Cl on O's site in amorphous InGaZnO4, at an O site originally bonded to Ga at 1.82 Å, In at 2.10 Å, In at 2.11 Å by r2SCAN (remark: a learned potential made the glass; not checked against measurements; one site in one model) -> (+/−) level's depth below the conduction band minimum -0.96 eV